{"formula": "bare m-HfO2(001) surface", "case": "Si atom (bonded to 3 H and N, and to O and Hf of the surface) of intact adsorbed trisilylamine, 0.95 nm⁻² coverage", "xc": "HSE06 ΔSCF on r2SCAN+rVV10 geometries", "remark": "not checked against measurements; the surface is metastable, as it has a lower form; at best metastable, as a reacted form is lower; a bond of the surface opens", "Si 2p3/2 binding energy shift relative to Si bonded to 3 H and N in gas-phase SiH3(NSi2H6) [eV]": 0.22}
{"formula": "clean β-Ga2O3(010) slab", "case": "Si atom (in SiH2; bonded to 2 H, and to 2 O of the surface) of reacted SiH2I2 (split into SiH2 (on O) and 2 × I (on Ga)), 0.73 nm⁻² coverage", "xc": "PBEsol ΔSCF on r2SCAN+rVV10 geometries", "remark": "not checked against measurements; the surface is metastable, as it has a lower form; other products may be lower", "Si 2p3/2 core-level shift relative to Si bonded to 2 H and 2 I in gas-phase SiH2I2 [eV]": -0.17}